DFT results

- amorphous InGaZnO4 of low density (4.75 g/cm³), In atom (bonded to 5 O; 3.30 Å from the defect) at interstitial H (charge -1; as H on metal; nearest metals Ga at 1.5 Å and In at 3.3 Å): r2SCAN (remark: not checked against measurements; a learned potential made the glass; usually not the lowest form at this charge; without the cell's charged background, about 0.2 eV higher per unit of positive charge; with the core hole its sign may differ) initial-state In 1s binding-energy shift (relative to its element's mean in the defect-free film) 0.53 eV, initial-state In 1s binding-energy shift (relative to the same atom without the defect) 0.08 eV